Computed values

the surface reaction CH₃CH₂C(O)CHCHCCHCH_ads → CH₃CH₂C(O)CCHCCHCH_ads + H_ads on single-crystal Mo(110) was studied in r2SCAN+rVV10//rev-vdW-DF2 (remark: the same calculation in rev-vdW-DF2 missed its lab check), where its activation barrier from the adsorbed reactant equals 0.36 eV.

the reaction CHNH2* → CHNH* + H* on Ni-terminated δ-Ni2Si(100) (axes b < a < c) was studied in rev-vdW-DF2 (remark: this method missed its lab check), where its activation barrier from the adsorbed reactant equals 0.85 eV.

Within optB88-vdW//rev-vdW-DF2, decomposition of adsorbed CCCC to adsorbed CCC and adsorbed atomic carbon on Si-terminated CoSi₂(111) (remark: the same calculation in rev-vdW-DF2 missed its lab check; the surface itself rearranges; the saddle has no imaginary mode on a rigid slab) is found to have an activation barrier from the adsorbed reactant of 1.80 eV.

Within r2SCAN+rVV10//rev-vdW-DF2, the elementary step Al(N(CH₃)₂)3Cl* → Al(N(CH₃)₂)2Cl* + N(CH₃)₂* over the Al–Ir-terminated (110) surface of IrAl (remark: the same calculation in rev-vdW-DF2 missed its lab check; DFT didn't follow the whole path) is found to have an activation barrier from the adsorbed reactant of 0.73 eV.

Within RPBE//rev-vdW-DF2, the reaction WHCl4* → WCl4* + H* on W(110) is found to have an activation barrier from the adsorbed reactant of 0.54 eV.

Within r2SCAN+rVV10//rev-vdW-DF2, the surface step SiHCl₂(ads) → SiCl₂(ads) + H(ads) on CsCl-structured RuSi(110) with mixed Ru/Si termination (remark: the same calculation in rev-vdW-DF2 missed its lab check) is found to have an activation barrier from the adsorbed reactant of 0.55 eV.

the surface reaction RuO(chd)(ads) → RuO(ads) + chd(ads) on Ru(0001) (chd: 1,3-cyclohexadiene) was studied in rev-vdW-DF2 (remark: this method missed its lab check; the barrier may be far too high, as the path may not begin at the reactant's lowest pose; only an estimate, as no saddle converged), where its activation barrier from the adsorbed reactant equals 1.60 eV.

splitting of chemisorbed SiHI₂ into adsorbed SiHI and an iodine adatom on Si-terminated NiSi₂(111) was studied in optB88-vdW//rev-vdW-DF2 (remark: the same calculation in rev-vdW-DF2 missed its lab check), where its activation barrier from the adsorbed reactant equals 0.59 eV.

Within optB88-vdW//rev-vdW-DF2, the dissociation of adsorbed SiH₂F₂ into adsorbed SiHF₂ and H on Mo/Si-terminated tetragonal MoSi₂(110) (remark: the same calculation in rev-vdW-DF2 missed its lab check; it probably has a faster way to split) is found to have an activation barrier from the adsorbed reactant of 0.05 eV and an energy of the transition state relative to the gas-phase reactant of -1.08 eV.

Within RPBE//rev-vdW-DF2, the reaction cyclo[CH(SiCl3)CHCHCHCH]* → cyclo[CH(SiCl2)CHCHCHCH]* + Cl* on Si-terminated MnP-type RhSi(011) (axes b < a < c) is found to have an activation barrier from the adsorbed reactant of 1.37 eV and an energy of the transition state relative to the gas-phase reactant of 0.90 eV.

the cleavage of adsorbed CHOH into adsorbed HCO and one H adatom on the Si-terminated (021) face of TiSi₂ in the C49 structure (lattice constants ordered a < c < b) was studied in r2SCAN+rVV10//rev-vdW-DF2 (remark: the same calculation in rev-vdW-DF2 missed its lab check), where its activation barrier from the adsorbed reactant equals 0.47 eV.

the decomposition AlH₂I* → AlHI* + H* over Al-terminated γ-TiAl(110) was studied in optB88-vdW//rev-vdW-DF2 (remark: the same calculation in rev-vdW-DF2 missed its lab check; a bond is so stretched that an adsorbate may be little more than its pieces), where its activation barrier from the adsorbed reactant equals 0.17 eV.

AlH₃Br(ads) → AlH₂Br(ads) + H(ads) on Al₃Sc(111) with mixed Al/Sc termination was studied in r2SCAN+rVV10//rev-vdW-DF2 (remark: the same calculation in rev-vdW-DF2 missed its lab check; the saddle has no imaginary mode on a rigid slab; the saddle is mainly another motion than the bond's breaking; the top lies below the separated reactants or products), where its activation barrier from the adsorbed reactant equals -0.10 eV.

N2H4(a) → NH2NH(a) + H(a) on the Rh(111) surface with a preadsorbed chlorine density of 4.0 atoms/nm² (1.01 nm² of surface per periodic cell) was studied in r2SCAN+rVV10//rev-vdW-DF2 (remark: the same calculation in rev-vdW-DF2 missed its lab check on clean surfaces' barriers; the slab's lower magnetic state isn't used), where its activation barrier from the adsorbed reactant equals 1.10 eV, its reverse activation barrier from the separately adsorbed products equals 1.08 eV and its energy of the transition state less that on the clean surface, both relative to the gas equals 0.10 eV.

the reaction Cu(acac)2* → Cu(CH3C(O)CHC(CH2)O)(acac)* + H* on Al-terminated θ-CuAl2(001) precovered with 1.1 acac per nm² (1.83 nm² cell, acac: acetylacetonate) was studied in optB88-vdW//rev-vdW-DF2 (remark: the same calculation in rev-vdW-DF2 missed its lab check on clean surfaces' barriers; it may split as it lands), where its activation barrier from the adsorbed reactant equals 0.87 eV.

the CH₂NH₂* fragmentation step giving CH₂* + NH₂* on an Co(0001) slab was studied in r2SCAN+rVV10//rev-vdW-DF2 (remark: the same calculation in rev-vdW-DF2 missed its lab check), where its activation barrier from the adsorbed reactant equals 0.94 eV.